DFT results

- Cr2RhAu5 [I4/mmm]: PET-OMat-S (machine-learned potential) shear modulus (VRH average) 36.21 GPa, E_Hill 98.94 GPa, elastic modulus C11 168.7 GPa, elastic modulus C12 89.61 GPa, elastic modulus C13 110.5 GPa, elastic modulus C33 149.5 GPa
- Ca₂TiO₄ [Pbam, orthorhombic]: rigid-ion Morse (force field) shear modulus (VRH average) 70.79 GPa, E_Hill 181.8 GPa, Poisson's ratio from the Hill-averaged bulk and shear moduli 0.284, longitudinal sound velocity vl (polycrystalline) 8.016 km/s, polycrystalline transverse sound velocity 4.405 km/s, Debye temperature from elastic wave velocities 630.1 K
- ZrSn₂O₆ [P3̄1m, trigonal]: SevenNet-l3i5 (machine-learned potential) shear modulus (VRH average) 83.70 GPa, E_Hill 217.6 GPa, elastic modulus C11 311.4 GPa, elastic modulus C12 150.1 GPa, elastic modulus C13 136.2 GPa, elastic modulus C33 206.3 GPa
- SnGeSi4 [P3m1]: GGA-PBEsol shear modulus (VRH average) 50.17 GPa, E_Hill 123.4 GPa, elastic modulus C11 147.9 GPa, elastic modulus C12 42.21 GPa, elastic modulus C13 35.45 GPa, elastic modulus C33 164.1 GPa